formula	functional	energy relative to the initial configuration [eV]
Si: the Si(001) surface with 1 Ge, 4 O and 1 H added, and 1 Si removed, structure 2ec01b	PBEsol	-0.95
HfO2: monoclinic HfO2 with 2 C and 2 F added, and 2 O removed, structure cd0741	PBEsol	-1.07
SiO2: α-quartz with 1 C, 2 O and 1 H added, and 1 Si removed, in charge state +1, structure 3849d6	PBEsol	-1.11